Computed values

a-SiO2 (4.1 OH/nm²), C atom (in a molecule with no bond to the surface; bonded to H and 2 O) of intact adsorbed HCOOH, coverage 0.69 per nm² / PBEsol ΔSCF on r2SCAN+rVV10 geometries (remark: not checked against measurements; one small patch, and a learned potential made the glass; the surface is metastable, as it has a lower form; less sure, as electrons probably drifted into a level that the hole pulls down) / C 1s core-level shift relative to C bonded to H and 2 O in gas-phase HCOOH: -0.25 eV